First-principles data

* V_O near the a-Al$_{2}$O$_{3}$/a-InGaZn$_{4}$O$_{7}$ interface, 2.6 Å into the amorphous InGaZn4O7 from interface 2, total charge +2, reaction: H in the O vacancy + H on a nearby anion → the vacancy + H2: HISS + transition-state theory with a kT/h prefactor (remark: one path at one site in one model; the reactants have a lower arrangement; not checked against measurements) base-10 logarithm of the zero-point-corrected forward rate in s⁻¹ at 125 °C 8.5, base-10 logarithm of the zero-point-corrected forward rate in s⁻¹ at 400 °C 10.5
* a Si dangling bond (backed by three O) near the interface of SiO2 on the polar faces of 4H-SiC, 4.6 Å into the amorphous SiO2 from interface 1, the Si face, (0001), of 4H-SiC against SiO2, total charge 0, reaction: Si-F + H2O → Si-OH + HF: HISS + transition-state theory with a kT/h prefactor (remark: one path at one site in one model; the bonds that change differ from those named; an end point may not be fully relaxed; not checked against measurements) base-10 logarithm of the zero-point-corrected forward rate in s⁻¹ at 125 °C -8.2, base-10 logarithm of the zero-point-corrected forward rate in s⁻¹ at 400 °C 0.7, log10(k$_{rev}$/s⁻¹) with zero-point energy correction at 125 °C -3.3, log10(k$_{rev}$/s⁻¹) with zero-point energy correction at 400 °C 3.5
* O vacancy near the interface of HfO$_{2}$/SiO$_{2}$ on the (001) surface of Si, 2.6 Å into the amorphous SiO2 from interface 1, the upper (001) face of Si against SiO2, total charge 0, reaction: among the atoms of Si-Si + HF, a step that breaks F-H and forms Hf-O, O-Hf, Si-H and Si-F: HSE06 + transition-state theory with a kT/h prefactor (remark: one path at one site in one model; a more direct path may be much lower; the reactants have a lower arrangement; not checked against measurements) base-10 logarithm of the zero-point-corrected forward rate in s⁻¹ at 125 °C 4.8, base-10 logarithm of the zero-point-corrected forward rate in s⁻¹ at 400 °C 8.4
* Ga dangling bond back-bonded to three N atoms near the interface of SiO$_{2}$ on the polar faces of Al$_{0.25}$Ga$_{0.75}$N, 0.6 Å into the Al0.25Ga0.75N from interface 1, the metal face, (0001), of Al0.25Ga0.75N against SiO2, total charge 0, reaction: among the atoms of Ga• + HF, a step that breaks O-H and forms O-H: RPBE + transition-state theory with a kT/h prefactor (remark: one path at one site in one model; a more direct path may be much lower; more than one step, with one saddle converged; the reactants have a lower arrangement; not checked against measurements) base-10 logarithm of the zero-point-corrected forward rate in s⁻¹ at 125 °C 3.2, base-10 logarithm of the zero-point-corrected forward rate in s⁻¹ at 400 °C 7.4
* O_3≡Si• defect near the SiO$_{2}$/Si(001) interface (model 2), 2.6 Å into the amorphous SiO2 from interface 1, total charge +1, reaction: Si-H + H on an anion → bare Si + H2: HISS + transition-state theory with a kT/h prefactor (remark: one path at one site in one model; the reactants have a lower arrangement; the same calculation in HSE06 missed its lab check) base-10 logarithm of the zero-point-corrected forward rate in s⁻¹ at 125 °C -1.0, base-10 logarithm of the zero-point-corrected forward rate in s⁻¹ at 400 °C 4.9
* V_O near the a-SiO$_{2}$/a-InGaZnO$_{4}$ interface, 5.9 Å into the amorphous SiO2 from interface 2, total charge +1, reaction: Si-H-Si → Si-Si + H on a nearby anion: r2SCAN + transition-state theory with a kT/h prefactor (remark: one path at one site in one model; not checked against measurements) base-10 logarithm of the zero-point-corrected forward rate in s⁻¹ at 125 °C -14.1, base-10 logarithm of the zero-point-corrected forward rate in s⁻¹ at 400 °C -2.8, log10(k$_{rev}$/s⁻¹) with zero-point energy correction at 125 °C -8.1, log10(k$_{rev}$/s⁻¹) with zero-point energy correction at 400 °C 0.7
* dangling bond on a Si atom with two Si-Ge bonds and one Si-Si bond near the interface of a HfO$_{2}$/SiO$_{2}$ gate stack on Si$_{0.75}$Ge$_{0.25}$(001) pseudomorphically strained to Si, 0.6 Å into the Si0.75Ge0.25 from interface 4, the lower (001) face of Si0.75Ge0.25 against SiO2, total charge 0, reaction: Si• + NH3 → Si-NH2 + H: r2SCAN + transition-state theory with a kT/h prefactor (remark: one path at one site in one model; the bonds that change differ from those named; the released atom ends up bonded, not free; not checked against measurements) base-10 logarithm of the zero-point-corrected forward rate in s⁻¹ at 125 °C 0.1, base-10 logarithm of the zero-point-corrected forward rate in s⁻¹ at 400 °C 5.6, log10(k$_{rev}$/s⁻¹) with zero-point energy correction at 125 °C 8.1, log10(k$_{rev}$/s⁻¹) with zero-point energy correction at 400 °C 10.3
* dangling bond on an As atom back-bonded to one As, one Ga and one In, near the interface between Al$_{2}$O$_{3}$ and In$_{0.5}$Ga$_{0.5}$As(001) terminated by As, 1.4 Å into the In0.5Ga0.5As from interface 2, the lower As-terminated (001) face of In0.5Ga0.5As against Al2O3, total charge 0, reaction: among the atoms of As• + HCl, a step that breaks As-H and forms As-H: RPBE + transition-state theory with a kT/h prefactor (remark: one path at one site in one model; a more direct path may be much lower; not checked against measurements) base-10 logarithm of the zero-point-corrected forward rate in s⁻¹ at 125 °C -3.2, base-10 logarithm of the zero-point-corrected forward rate in s⁻¹ at 400 °C 3.6, log10(k$_{rev}$/s⁻¹) with zero-point energy correction at 125 °C -5.1, log10(k$_{rev}$/s⁻¹) with zero-point energy correction at 400 °C 2.5
* SiO$_{2}$ on Si$_{0.75}$Ge$_{0.25}$(001) pseudomorphic to Si, Si dangling bond (backed by two Si and one Ge, a centre of the Pb family) near the interface, 0.9 Å into the Si0.75Ge0.25 from interface 1, total charge 0, reaction: Si-H → bare Si + H on a nearby anion: RPBE + transition-state theory with a kT/h prefactor (remark: one path at one site in one model; the same calculation in HSE06 missed its lab check) base-10 logarithm of the zero-point-corrected forward rate in s⁻¹ at 125 °C -8.6, base-10 logarithm of the zero-point-corrected forward rate in s⁻¹ at 400 °C 0.4
* regular Si-O bond near the a-HfO$_{2}$/a-SiO$_{2}$ interface, 1.3 Å into the amorphous SiO2 from interface 1, total charge 0, reaction: Si-O + H2 → Si-H + H-O: HSE06 + transition-state theory with a kT/h prefactor (remark: one path at one site in one model; not checked against measurements) base-10 logarithm of the zero-point-corrected forward rate in s⁻¹ at 125 °C -38.8, base-10 logarithm of the zero-point-corrected forward rate in s⁻¹ at 400 °C -17.4
* O dangling bond with two Hf back bonds close to the interface of amorphous HfO$_{2}$ on monolayer WSe$_{2}$, 1.5 Å into the amorphous HfO2 from interface 1, total charge 0, reaction: O-H + H′2 → O-H′ + HH′: r2SCAN+rVV10 + transition-state theory with a kT/h prefactor (remark: one path at one site in one model; not checked against measurements) base-10 logarithm of the zero-point-corrected forward rate in s⁻¹ at 125 °C -32.3, base-10 logarithm of the zero-point-corrected forward rate in s⁻¹ at 400 °C -13.6, log10(k$_{rev}$/s⁻¹) with zero-point energy correction at 125 °C -31.7, log10(k$_{rev}$/s⁻¹) with zero-point energy correction at 400 °C -13.2
* V_O near the a-HfO$_{2}$/a-InGaZnO$_{4}$ interface, 5.6 Å into the amorphous HfO2 from interface 2, total charge +2, reaction: H in the O vacancy + H on a nearby anion → the vacancy + H2: HSE06 + transition-state theory with a kT/h prefactor (remark: one path at one site in one model; the H2 is bound to the site; an end point may not be fully relaxed; may include a change elsewhere in the stack; more than one step, with one saddle converged; the reactants have a lower arrangement; not checked against measurements) base-10 logarithm of the zero-point-corrected forward rate in s⁻¹ at 125 °C 10.8, base-10 logarithm of the zero-point-corrected forward rate in s⁻¹ at 400 °C 11.9
* an N dangling bond (backed by two Si) near the interface of Si3N4 on Si(001), 1.6 Å into the amorphous Si3N4 from interface 1, total charge 0, reaction: N• + H2 → N-H + H: RPBE + transition-state theory with a kT/h prefactor (remark: one path at one site in one model; the bonds that change differ from those named; not checked against measurements) base-10 logarithm of the zero-point-corrected forward rate in s⁻¹ at 125 °C -0.4, base-10 logarithm of the zero-point-corrected forward rate in s⁻¹ at 400 °C 5.2, log10(k$_{rev}$/s⁻¹) with zero-point energy correction at 125 °C 6.8, log10(k$_{rev}$/s⁻¹) with zero-point energy correction at 400 °C 9.5
* normal O site near the interface of an amorphous HfO$_{2}$ film on amorphous InGaZn$_{4}$O$_{7}$, 1.8 Å into the amorphous HfO2 from interface 2, total charge +1, reaction: O-H → H on another O, sought towards the channel's middle: r2SCAN + transition-state theory with a kT/h prefactor (remark: one path at one site in one model; not checked against measurements) base-10 logarithm of the zero-point-corrected forward rate in s⁻¹ at 125 °C 4.6, base-10 logarithm of the zero-point-corrected forward rate in s⁻¹ at 400 °C 8.2
* V_O near the a-Al$_{2}$O$_{3}$/a-InGa$_{3}$Zn$_{2}$O$_{8}$ interface, 2.0 Å into the amorphous Al2O3 from interface 1, total charge +2, reaction: H in the O vacancy + H on a nearby anion → the vacancy + H2: HISS + transition-state theory with a kT/h prefactor (remark: one path at one site in one model; not checked against measurements) base-10 logarithm of the zero-point-corrected forward rate in s⁻¹ at 125 °C -8.7, base-10 logarithm of the zero-point-corrected forward rate in s⁻¹ at 400 °C 0.3, log10(k$_{rev}$/s⁻¹) with zero-point energy correction at 125 °C 5.4, log10(k$_{rev}$/s⁻¹) with zero-point energy correction at 400 °C 8.7
* O-vacancy defect near the interface between GeO$_{2}$ and Ge(001), 0.6 Å into the amorphous GeO2 from interface 1, total charge 0, reaction: Ge-Ge + H2O → Ge-OH + H-Ge: r2SCAN+rVV10 + transition-state theory with a kT/h prefactor (remark: one path at one site in one model; an end point may not be fully relaxed; may include a change elsewhere in the stack; the path dips below its start; not checked against measurements) base-10 logarithm of the zero-point-corrected forward rate in s⁻¹ at 125 °C 6.5, base-10 logarithm of the zero-point-corrected forward rate in s⁻¹ at 400 °C 9.4
* V_O near the a-HfO$_{2}$/a-In$_{2}$O$_{3}$ interface, 6.5 Å into the amorphous In2O3 from interface 1, total charge +2, reaction: H in the O vacancy + H on a nearby anion → the vacancy + H2: HISS + transition-state theory with a kT/h prefactor (remark: one path at one site in one model; may include a change elsewhere in the stack; the reactants have a lower arrangement; not checked against measurements) base-10 logarithm of the zero-point-corrected forward rate in s⁻¹ at 125 °C -0.4, base-10 logarithm of the zero-point-corrected forward rate in s⁻¹ at 400 °C 5.3
* Si$_{4}$O$_{5}$N$_{2}$ on (001)-oriented Si, Si dangling bond (backed by three Si, a model of the Pb1 centre) near the interface, 1.0 Å into the Si from interface 2, total charge +1, reaction: Si-H + H on an anion → bare Si + H2: HSE06 + transition-state theory with a kT/h prefactor (remark: one path at one site in one model; the H2 is bound to the site; this method missed its lab check) base-10 logarithm of the zero-point-corrected forward rate in s⁻¹ at 125 °C 7.3, base-10 logarithm of the zero-point-corrected forward rate in s⁻¹ at 400 °C 9.8
* a regular Al-O bond near the interface of amorphous ZrO2 on amorphous Al2O3, 1.0 Å into the amorphous Al2O3 from interface 1, total charge 0, reaction: among the atoms of Al-O + HF, a step that breaks Zr-F, Zr-F, O-Al, O-H and Al-O and forms O-H, Al-F and Al-F: HSE06 + transition-state theory with a kT/h prefactor (remark: one path at one site in one model; a more direct path may be much lower; an end point may not be fully relaxed; not checked against measurements) base-10 logarithm of the zero-point-corrected forward rate in s⁻¹ at 125 °C -4.0, base-10 logarithm of the zero-point-corrected forward rate in s⁻¹ at 400 °C 3.1, log10(k$_{rev}$/s⁻¹) with zero-point energy correction at 125 °C -6.8, log10(k$_{rev}$/s⁻¹) with zero-point energy correction at 400 °C 1.5
* regular Hf-O bond near the a-HfO$_{2}$/a-InGa$_{3}$Zn$_{2}$O$_{8}$ interface, 3.0 Å into the amorphous HfO2 from interface 1, total charge 0, reaction: among the atoms of Hf-O + HF, a step that breaks O-Hf, O-H, O-Hf, O-Hf, Hf-O, Hf-O and Hf-F and forms Zn-O, O-Hf, O-Hf, O-Hf, O-Hf, O-Hf, O-H, Hf-F, Hf-O, Hf-F and Hf-O: r2SCAN + transition-state theory with a kT/h prefactor (remark: one path at one site in one model; a more direct path may be much lower; may include a change elsewhere in the stack; more than one step, with one saddle converged; not checked against measurements) base-10 logarithm of the zero-point-corrected forward rate in s⁻¹ at 125 °C -0.2, base-10 logarithm of the zero-point-corrected forward rate in s⁻¹ at 400 °C 5.4, log10(k$_{rev}$/s⁻¹) with zero-point energy correction at 125 °C 0.4, log10(k$_{rev}$/s⁻¹) with zero-point energy correction at 400 °C 5.7
* regular O atom near the interface of amorphous Al$_{2}$O$_{3}$ on bixbyite In$_{2}$O$_{3}$(001), 3.1 Å into the amorphous Al2O3 from interface 2, total charge +1, reaction: O-H → H on another O, sought towards the channel's middle: HISS + transition-state theory with a kT/h prefactor (remark: one path at one site in one model; may include a change elsewhere in the stack; not checked against measurements) base-10 logarithm of the zero-point-corrected forward rate in s⁻¹ at 125 °C 5.5, base-10 logarithm of the zero-point-corrected forward rate in s⁻¹ at 400 °C 8.7
* dangling orbital on indium coordinated by two P and one O in the vicinity of the interface that Al$_{2}$O$_{3}$ forms with the In-terminated (001) surface of InP, 0.5 Å into the InP from interface 1, the upper cation-terminated (001) face of InP against Al2O3, total charge +1, reaction: In-H + H in a bond of the channel → bare In + H2: r2SCAN + transition-state theory with a kT/h prefactor (remark: one path at one site in one model; the bonds that change differ from those named; an end point may not be fully relaxed; the path dips below its start; not checked against measurements) base-10 logarithm of the zero-point-corrected forward rate in s⁻¹ at 125 °C -0.3, base-10 logarithm of the zero-point-corrected forward rate in s⁻¹ at 400 °C 5.3
* V_O near the a-HfO$_{2}$/1L-MoS$_{2}$ interface, 3.1 Å into the amorphous HfO2 from interface 1, total charge +1, reaction: H in the O vacancy → the vacancy + H on a nearby anion: HSE06+D3(BJ) + transition-state theory with a kT/h prefactor (remark: one path at one site in one model; not checked against measurements) base-10 logarithm of the zero-point-corrected forward rate in s⁻¹ at 125 °C -17.3, base-10 logarithm of the zero-point-corrected forward rate in s⁻¹ at 400 °C -4.7
* V_O near the a-Al$_{2}$O$_{3}$/a-InGaZnO$_{4}$ interface, 1.6 Å into the amorphous InGaZnO4 from interface 2, total charge +2, reaction: H in the O vacancy + H on a nearby anion → the vacancy + H2: r2SCAN + transition-state theory with a kT/h prefactor (remark: one path at one site in one model; an end point may not be fully relaxed; the reactants have a lower arrangement; not checked against measurements) base-10 logarithm of the zero-point-corrected forward rate in s⁻¹ at 125 °C 0.4, base-10 logarithm of the zero-point-corrected forward rate in s⁻¹ at 400 °C 5.7